HSE gives Fe on Ga's site next to Si on Ga's site in wurtzite GaN (P63mc) (charge +1, spin 5/2, about C1 symmetry, nucleus: Fe with 4 N at 1.95 to 2.03 Å, part of the defect and with the most spin) (remark: transition-metal guests' couplings missed their lab check; the orbital term is left out, and may be large) a principal ⁵⁷Fe hyperfine value (smallest in size) of -15.0 MHz, a principal ⁵⁷Fe hyperfine value (middle in size) of -15.1 MHz, a principal ⁵⁷Fe hyperfine value (largest in size) of -15.4 MHz and a core-polarization part of the isotropic ⁵⁷Fe hyperfine coupling of -27.4 MHz.

HSE predicts that Fe at the Ga position paired with Ge at the Ga position in β-Ga2O3 (charge +1, spin 5/2, on the Ga site with 4 O at a mean 1.84 Å and the Ga site with 6 O at a mean 2.00 Å, about C1 symmetry, nucleus: Fe with 6 O at 1.93 to 2.22 Å, part of the defect and with the most spin) (remark: transition-metal guests' couplings missed their lab check; the orbital term is left out, and may be large) has a principal ⁵⁷Fe hyperfine value (smallest in size) of -20.4 MHz, a principal ⁵⁷Fe hyperfine value (middle in size) of -20.7 MHz, a principal ⁵⁷Fe hyperfine value (largest in size) of -20.8 MHz and a core-polarization part of the isotropic ⁵⁷Fe hyperfine coupling of -30.0 MHz.